First-principles data

rubidium in No. 229 | vdW-DF-cx | isotropic modulus of rigidity 0.957 GPa | E_iso 2.56 GPa | isotropic transverse contraction ratio 0.338 | elastic tensor component C11 3.0 GPa | elastic tensor component C12 2.5 GPa | elastic tensor component C13 2.5 GPa [measured: shear modulus = 0.91 GPa (bcc), Young's modulus = 2.3 GPa, Poisson's ratio = 0.29 (bcc), C11 = 3 GPa (bcc, 298 K), C12 = 2.5 GPa (cubic, single crystal, 170 K)]
SnCd2SiAs4 in No. 82, Si-site vacancy | HSE06 hybrid DFT (remark: further charges may be stable) | (0/2+) level relative to the valence band maximum 0.12 eV | (0/2+) level's depth below the conduction band minimum 0.79 eV
SnIrTi in No. 62 | r2SCAN meta-GGA | main component Vzz of the EFG tensor at Ir 10.1 ×10²¹ V/m² | asymmetry parameter of the electric field gradient at Ir 0.93
CdCuAgGeSe4 in No. 82, substitutional Sb on the Ge site | HSE06 hybrid DFT | (0/1+) level relative to the valence band maximum 0.76 eV | (0/1+) level's depth below the conduction band minimum 0.05 eV
trigonal BaMg2Bi2(10-11)/tetragonal platinum(II) sulfide (110) heterojunction | r2SCAN+rVV10 with HSE06 band edges (remark: this method missed its lab check) | conduction band offset of BaMg2Bi2 with respect to PtS 0.19 eV
TiHfS6 in No. 6, p-type transport | r2SCAN + spin-orbit coupling (remark: The undoped crystal's own electrons and holes change the coefficient by 10 μV/K or more up to 10¹⁹ per cm³ at 900 K, and the second set's often at heavier doping and lower temperature too. Those values hang on the gap, and on giving electrons and holes the same relaxation time. r2SCAN usually makes a gap too narrow. HSE06 gives these bands a gap of 1.46 eV) | (S²σ/τ)_max at T = 300 K subject to abs(S) ≥ 100 μV/K 11 ×10¹⁰ W/(m K² s)
Ba2IrAgC in P4/mmm | r2SCAN meta-GGA | absolute value of the nuclear quadrupole coupling constant of iridium 1802 MHz | highest-frequency Ir NQR line 901 MHz
Zn2Au2Sr in No. 139 | r2SCAN meta-GGA | absolute value of the nuclear quadrupole coupling constant of gold 176 MHz | highest-frequency Au NQR line 87.8 MHz
amorphous Al0.8Si0.2O0.36N0.83/gallium nitride | r2SCAN with hybrid band edges (remark: a learned potential made the glass; this method missed its lab check) | hole barrier height -0.457 eV
AlBa3F9 in No. 62, native Al interstitial, growth conditions giving the lowest defect formation energy | r2SCAN with HSE06 band edges (remark: further charges may be stable) | formation energy (EF = Eg/2) -1.37 eV
GaN/In0.3125Al0.6875N on GaN(0001) | HSE06 + spin-orbit coupling (remark: this method failed a lab check: barrier for holes) | valence band offset of GaN with respect to In0.3125Al0.6875N 0.181 eV
RhFeZnO4 in No. 74 | r2SCAN + spin-orbit coupling | anisotropy constant K 0.15 MJ/m³ | magnetic anisotropy energy (MAE) 0.071 meV per magnetic atom